Calculated properties

compound; space group; system; method; remark; result
ScIrCoIn; I-4m2; -; PBEsol+DMFT; -; "largest lasting moment of a d shell in the paramagnet 0.309 μB; largest instantaneous moment of a d shell 1.469 μB; mass enhancement of the quasiparticles 1.629"
α-Sr2VO4; I4/mmm; +2.4% biaxial strain in the (100) plane; PBEsol+DMFT; -; "largest lasting moment of a d shell in the paramagnet 0.716 μB; largest instantaneous moment of a d shell 1.580 μB; mass enhancement of the quasiparticles 2.170"
cubic VW; Fd-3m; with the lattice vectors of TaW; PBEsol+DMFT; -; "largest lasting moment of a d shell in the paramagnet 0.385 μB; largest instantaneous moment of a d shell 1.935 μB; mass enhancement of the quasiparticles 1.322"
tetragonal Fe2Sb; P4/nmm; -; PBEsol+DMFT; -; "largest lasting moment of a d shell in the paramagnet 2.366 μB; largest instantaneous moment of a d shell 2.633 μB"
tetragonal CoRh5; P4/mmm; 6 GPa; PBEsol+DMFT; -; "largest lasting moment of a d shell in the paramagnet 0.826 μB; largest instantaneous moment of a d shell 1.697 μB; mass enhancement of the quasiparticles 1.572"
orthorhombic GaRuSc; Imma; -; PBEsol+DMFT; -; "largest lasting moment of a d shell in the paramagnet 0.140 μB; largest instantaneous moment of a d shell 1.492 μB; mass enhancement of the quasiparticles 1.139"
hexagonal MoSe4V; P-6m2; -; PBEsol+DMFT; -; "largest lasting moment of a d shell in the paramagnet 0.584 μB; largest instantaneous moment of a d shell 1.865 μB; mass enhancement of the quasiparticles 1.588"
TiNiRu5; P4/mmm; -; PBEsol+DMFT; -; "largest lasting moment of a d shell in the paramagnet 0.203 μB; largest instantaneous moment of a d shell 1.587 μB; mass enhancement of the quasiparticles 1.271"
tetragonal PPbTi2Zr2; I4mm; -; PBEsol+DMFT; -; "largest lasting moment of a d shell in the paramagnet 0.282 μB; largest instantaneous moment of a d shell 1.668 μB; mass enhancement of the quasiparticles 1.232"
CsKBaMnBr6; P3m1; -; PBEsol+DMFT; -; "largest lasting moment of a d shell in the paramagnet 4.876 μB; largest instantaneous moment of a d shell 4.888 μB"
cubic MoNbTaW; F-43m; -; PBEsol+DMFT; -; "largest lasting moment of a d shell in the paramagnet 0.085 μB; largest instantaneous moment of a d shell 1.740 μB; mass enhancement of the quasiparticles 1.046"
orthorhombic CuGeO3; -; -; PBEsol+DMFT; not the ground state; "largest lasting moment of a d shell in the paramagnet 0.861 μB; largest instantaneous moment of a d shell 0.940 μB"
tetragonal CrNbRuTa; P4mm; -; PBEsol+DMFT; -; "largest lasting moment of a d shell in the paramagnet 0.114 μB; largest instantaneous moment of a d shell 1.812 μB; mass enhancement of the quasiparticles 1.131"
Ag2TiSe3; Imm2; -; PBEsol+DMFT; -; "largest lasting moment of a d shell in the paramagnet 0.000 μB; largest instantaneous moment of a d shell 1.500 μB"
tetragonal In6Rh; P4/mmm; -; PBEsol+DMFT; -; "largest lasting moment of a d shell in the paramagnet 0.039 μB; largest instantaneous moment of a d shell 1.122 μB; mass enhancement of the quasiparticles 1.027"
orthorhombic Li3S2Se2V; Cmm2; -; PBEsol+DMFT; -; "largest lasting moment of a d shell in the paramagnet 0.000 μB; largest instantaneous moment of a d shell 1.703 μB"
trigonal CuIrNi; P3m1; -; PBEsol+DMFT; -; "largest lasting moment of a d shell in the paramagnet 0.233 μB; largest instantaneous moment of a d shell 1.024 μB; mass enhancement of the quasiparticles 1.472"
tetragonal PtRh2Sc3; P4/mmm; -; PBEsol+DMFT; -; "largest lasting moment of a d shell in the paramagnet 0.063 μB; largest instantaneous moment of a d shell 1.177 μB; mass enhancement of the quasiparticles 1.042"
MgTi2CSn; P4/mmm; -; PBEsol+DMFT; -; "largest lasting moment of a d shell in the paramagnet 0.248 μB; largest instantaneous moment of a d shell 1.630 μB; mass enhancement of the quasiparticles 1.260"
tetragonal Ge2SnTe2Ti; P4mm; +1.2% axial strain in the [001] direction; PBEsol+DMFT; -; "largest lasting moment of a d shell in the paramagnet 0.115 μB; largest instantaneous moment of a d shell 1.627 μB; mass enhancement of the quasiparticles 1.071"
tetragonal C6Ta2TiV3; P4mm; -; PBEsol+DMFT; -; "largest lasting moment of a d shell in the paramagnet 0.207 μB; largest instantaneous moment of a d shell 1.759 μB; mass enhancement of the quasiparticles 1.184"
rhombohedral GaNTi2; R-3m; +2.25% shear, axes [1-100] and [0001]; PBEsol+DMFT; -; "largest lasting moment of a d shell in the paramagnet 0.102 μB; largest instantaneous moment of a d shell 1.548 μB; mass enhancement of the quasiparticles 1.193"
HfCoP; P-62m; -; PBEsol+DMFT; -; "largest lasting moment of a d shell in the paramagnet 0.204 μB; largest instantaneous moment of a d shell 1.401 μB; mass enhancement of the quasiparticles 1.331"
trigonal Cu2LaLuO4; P-3m1; -; PBEsol+DMFT; -; "largest lasting moment of a d shell in the paramagnet 0.000 μB; largest instantaneous moment of a d shell 0.386 μB"
hexagonal FeGe; P6/mmm; +3% biaxial strain in the (10-10) plane, other dimensions held; PBEsol+DMFT; -; "largest lasting moment of a d shell in the paramagnet 1.582 μB; largest instantaneous moment of a d shell 2.199 μB"
orthorhombic Ga3La4Ni; Pmm2; -; PBEsol+DMFT; -; "largest lasting moment of a d shell in the paramagnet 0.064 μB; largest instantaneous moment of a d shell 1.017 μB; mass enhancement of the quasiparticles 1.043"
orthorhombic As3Mg2Ni4P; Amm2; -; PBEsol+DMFT; -; "largest lasting moment of a d shell in the paramagnet 0.051 μB; largest instantaneous moment of a d shell 0.957 μB; mass enhancement of the quasiparticles 1.201"
monoclinic Co2Ni2Pt; C2/m; -; PBEsol+DMFT; -; "largest lasting moment of a d shell in the paramagnet 1.103 μB; largest instantaneous moment of a d shell 1.719 μB; mass enhancement of the quasiparticles 2.498"
tetragonal Ir3RuSc4; I4/mmm; -; PBEsol+DMFT; -; "largest lasting moment of a d shell in the paramagnet 0.056 μB; largest instantaneous moment of a d shell 1.417 μB; mass enhancement of the quasiparticles 1.020"
monoclinic Mn5S4Se; Cm; with the lattice vectors of Cd5S4Se; PBEsol+DMFT; -; "largest lasting moment of a d shell in the paramagnet 4.840 μB; largest instantaneous moment of a d shell 4.856 μB"
monoclinic Ge2I6Mn; C2/m; -; PBEsol+DMFT; -; "largest lasting moment of a d shell in the paramagnet 4.877 μB; largest instantaneous moment of a d shell 4.889 μB"
trigonal C4HfSn2Ti; P3m1; -; PBEsol+DMFT; -; "largest lasting moment of a d shell in the paramagnet 0.043 μB; largest instantaneous moment of a d shell 1.447 μB"